Computed values

## V_O + H near the interface of a-HfO2 on a-InGaZnO4, 1.9 Å into the amorphous HfO2 from interface 1
HSE06 results
remark: one site in one model; includes a wider rearrangement of the stack; a lower structure may be missing; the passivant doesn't stay bonded at the defect; binding against interstitial H probably comes from the glass's unlike sites, not an attraction; not checked against measurements
H binding energy relative to interstitial H 5.6 Å into a-HfO2, positive if bound, EF at midgap of a-InGaZnO4: 0.37 eV